Crystal, Symmetry, System, Functional, Remark, Result
Al2Au, "Fm-3m, no. 225", "isolated 1.7 nm thick (100) slab, thickness 11 atomic layers, two Al-terminated surfaces, T = 300 K, I ∥ [001]", r2SCAN, not checked against measurements, width-normalised ballistic conductance for a chemical potential shift of -0.2 eV 17.7 G₀/nm; width-normalised ballistic conductance for a chemical potential shift of -0.1 eV 17.8 G₀/nm; width-normalised ballistic conductance for a chemical potential shift of +0.1 eV 15.8 G₀/nm; width-normalised ballistic conductance for a chemical potential shift of +0.2 eV 15.3 G₀/nm
IrH(PF3)4* dissociation into IrH(PF3)3* and PF3* on Ir(111) with 5.6 preadsorbed CO per nm², -, A = 1.61 nm², optB88-vdW//rev-vdW-DF2, this method puts whole depositions too far uphill; an adsorbed state may be short-lived, ΔE_rxn (species adsorbed separately) -2.58 eV